Calculations on a surface Si atom (bonded to 3 Si, and to Al of the adsorbate; 1.0 Å below the adsorbate-free surface's top heavy atom; one of 2 alike) beside reacted AlMe3 (split into C2H6Al (on Si) and CH3 (on Si)) on (2×2) adatom and rest-atom reconstruction of bare Si(111) (adsorbed at an areal density of 0.65/nm²) with r2SCAN+rVV10 (remark: the real surface's full reconstruction is left out; other products may be lower) yield a shortest Si–Si bond length of 2.36 Å, an upper end of the Si–Si bond-length range of 2.43 Å and a distance from surface Si to the bonded Al atom of the adsorbate of 2.60 Å.